| Formula | Symmetry | System | Theory | Remark | Result |
|---|---|---|---|---|---|
| Mg2WGeO6 | R3 | - | MACE-MPA-0 (machine-learned potential) | - | lowest optical phonon at the zone centre (negative if imaginary) -104.1 cm⁻¹ |
| hexagonal OsNa$_2$Se$_4$ | P$\bar{6}$2m | - | DFT (PBE) | - | lattice constant a 13.21 Å; lattice constant c 3.090 Å; density 5.886 g/cm³; mean distance to the nearest neighbour 2.646 Å |
| orthorhombic ordered AlSe$_{0.5}$S$_{0.5}$ | Pmn2$_1$ | - | DFT (PBEsol) | doubtful | mean electron effective mass 0.96 m_e |
| trigonal Ni$_3$PdSi$_2$ | P$\bar{3}$m1 | under 3 GPa | DFT (PBEsol) | - | density of states within about 0.2 eV of the Fermi level 0.545 states/eV per atom |